Calculated properties

Within SOGGA, cubic MgBa₃Ge₂ (space group Pn3̄m) (remark: doubtful: it includes the strain energy of another functional's geometry) is found to have a mixing energy relative to Mg₂Ge and Ba₂Ge in the Fm3̄m structure of 128.8 meV per atom.